Calculated properties

interstitial hydrogen in an m-HfO2(010) stack contacted on both sides by TiN(001) electrodes, with an O excess of 3.7 nm⁻², embedded 2.7 Å in the electrode at interface 1, 9.4×10¹³ cm⁻² by r2SCAN (remark: one site in one model; not checked against measurements) → E_f(E_F,electrode) relative to molecular H2 2.29 eV
H interstitial in an electrode/dielectric/electrode stack of amorphous ZrO2 between TiN(001), 1.8 Å from the outermost electrode layer at interface 1, areal density 8.6×10¹³ cm⁻² by LAK (remark: one site in one model; not checked against measurements) → E_f(E_F,electrode) relative to molecular H2 -0.80 eV
La-for-Al substitution in the amorphous Al2O3 layer of an Mo(110)-electrode stack, interface 1, 2.7 Å from the electrode's outer plane, site bound to 4 O, 8.9×10¹³ /cm² by LAK (remark: one site in one model; includes a wider rearrangement of the stack; not checked against measurements) → formation energy at the electrode's Fermi level (against double hcp La and fcc Al) 0.02 eV
interstitial O in a stack of amorphous HfO2 between W(110) electrodes with 6.2 more O per nm², 3.4 Å inside the electrode from interface 1, 8.8×10¹³ per cm² by LAK (remark: one site in one model; includes a wider rearrangement of the stack; not checked against measurements) → E_f(E_F,electrode) relative to molecular O2 0.49 eV